A substitutional Te impurity at the I site (Te_I) in copper(I) iodide (CuI) (space group F-43m) was studied in r²SCAN+rVV10, against HSE06's band edges, where its dopant acceptor level above the valence-band top equals 0.31 eV and its defect's deepest level, from the nearer band edge equals 0.31 eV.